Calculated properties

When a single vacancy at the (210) surface of face-centered cubic copper (in a larger cell of 180 sites, ideal cut) is calculated with RPBE (remark: not checked against measurements; this ideal face wouldn't be stable in equilibrium), the E_f (relative to bulk) is 0.01 eV.
We ran r2SCAN+rVV10 on the band of the Si-H stretch of SiH bonded to three Si (one mode per cell) at the reacting site before the step Si-H* + Hf(NEtMe)4 → Si-NEtMe* + HfH(NEtMe)3 on H–Si(100)(2×1) with one Si–H bond per dimer atom (1.2 nm² cell) and found that its avg. bond length (stretching bonds) is 1.493 Å and its axial component of the bond's Cartesian interatomic force constant is 16.1 eV/Å².